DFT results

formula	symmetry	theory	result
Cd$_{2}$Pb$_{2}$SSe$_{2}$Te	Amm2, No. 38	B1WC	calculated minimum direct band gap 1.740 eV
Ge4H11NO2Te	Pmn21	HSE06+D3(BJ)	calculated minimum direct band gap 3.755 eV; harmonic mean of the directional hole effective masses 2.198 m_e